HfTa3O6 [R-3, #148] | r2SCAN meta-GGA | mean linear thermal expansion at 300 K in the full quasi-harmonic approximation by r2SCAN 3.4 10⁻⁶/K | share of the positive part of the expansion at 300 K that modes with a negative Grüneisen parameter cancel, by r2SCAN 10 % | ratio of the lattice thermal conductivity to the linear expansion at 300 K in r2SCAN 3.82 MW/m
Na2GeSi3P6 [C2], temperature: 300 | r2SCAN meta-GGA | lattice thermal conductivity in its best direction at 300 K by the Boltzmann equation in r2SCAN 1.42 W/(m K) | mean lattice thermal conductivity with one isotope of each element at 300 K by the Boltzmann equation in r2SCAN 1.10 W/(m K) | share of the heat-carrying phonons' scattering that is by four-phonon collisions at 300 K by the Boltzmann equation in r2SCAN 24.4 % | free path beyond which half of the heat is carried at 300 K by the Boltzmann equation in r2SCAN 6.1 nm | lattice thermal conductivity along a at 300 K by the Boltzmann equation in r2SCAN 1.42 W/(m K) | lattice thermal conductivity along b at 300 K by the Boltzmann equation in r2SCAN 1.37 W/(m K)
CaBeB2O5 [C2, #5] | r2SCAN meta-GGA | net moment 0.00 μB per atom
B2 HfRu [Pm-3m, #221] | r2SCAN meta-GGA | density 13.77 g/cm³ | energy above competing phases -289 meV/atom | cohesive energy 7.19 eV/atom | states at Fermi level 0.17 per eV per atom
Li2NiGeO4 [C2/m, #12] | HSE06 hybrid DFT | calculated least direct gap 4.79 eV | density 5.01 g/cm³ | energy above competing phases 25 meV/atom
Ni4BeSi [C2/m], (11-2) surface, no spin | r2SCAN meta-GGA | surface energy 2.16 J/m²
KPb4LaSe6 [I41/amd], temperature: 300 | r2SCAN+rVV10 | lattice thermal conductivity along c at 300 K by the Boltzmann equation in r2SCAN 0.97 W/(m K)
Tl2Mg8Te9 [Pm-3m, #221] | HSE06 hybrid DFT | calculated least direct gap 2.84 eV